Calculated properties

Calculations on Fe3Co5 [I4/mmm] with HISS (remark: doubtful: it includes the strain energy of another functional's geometry) yield an energy of mixing from Fe and Co in the Fm-3m structure of -976.6 meV/atom.

With DFT-PBEsol, we obtain for FeCo3 [Pm-3m] (remark: doubtful: the cell and its end members may not have kept one structure) an energy of mixing from Fe and Co in the Fm-3m structure of -4.691 meV/atom.